Calculated properties

According to DFT (PBE), lead selenite (PbSeO₃) [#160] has a net magnetic moment μ of 0.0 Bohr magnetons per atom.

According to r2SCAN meta-GGA, W2TeSeS2 [Pmn21] has a net magnetic moment μ of 0.0 Bohr magnetons per atom.

According to r2SCAN+U+rVV10, Ba2CrO2(CO3) [Pmc21] has a net magnetic moment μ of 0.0 Bohr magnetons per atom.

At the r2SCAN meta-GGA level, the erbium nickel silicide Er₃NiSi₅ [#189] (remark: 4f moments left out) shows a net magnetic moment μ of 0.0 Bohr magnetons per atom.

At the r2SCAN meta-GGA level, intermetallic FeCo₆Cu [#225] shows a net magnetic moment μ of 1.7 Bohr magnetons per atom.

According to r2SCAN+rVV10, the lithium mercury sulfide Li₂Hg₃S₄ [#12] has a net magnetic moment μ of 0.0 Bohr magnetons per atom.

At the r2SCAN meta-GGA level, Y₂CuGeBi [#194] shows a net magnetic moment μ of 0.0 Bohr magnetons per atom.

According to r2SCAN meta-GGA, the uranium germanide U₂Ge [#62] has a net magnetic moment μ of 0.0 Bohr magnetons per atom.

At the r2SCAN+U level, K2CrF4 [I4/mmm] shows a net magnetic moment μ of 0.0 Bohr magnetons per atom.

According to r2SCAN+rVV10, Eu₃Bi₂Te₂S₄ [#166] (remark: the magnetic order is undecided) has a net magnetic moment μ of 1.9 Bohr magnetons per atom.

At the r2SCAN+rVV10 level, the potassium palladium arsenide K₂PdAs₂ [#63] shows a net magnetic moment μ of 0.0 Bohr magnetons per atom.

According to DFT (PBE), HfZrI4 [P2/m] has a net magnetic moment μ of 0.0 Bohr magnetons per atom.

At the r2SCAN meta-GGA level, intermetallic Gd₃ZnGa₂Al₃ [#189] shows a net magnetic moment μ of 0.0 Bohr magnetons per atom.

At the r2SCAN meta-GGA level, Rb3Au3Sb2 [R-3m] shows a net magnetic moment μ of 0.0 Bohr magnetons per atom.

According to r2SCAN meta-GGA, the protactinium cobalt silicide Pa₂Co₃Si [#194] has a net magnetic moment μ of 0.0 Bohr magnetons per atom.

At the r2SCAN meta-GGA level, the barium cerium nitride BaCeN₂ [#194] shows a net magnetic moment μ of 0.0 Bohr magnetons per atom.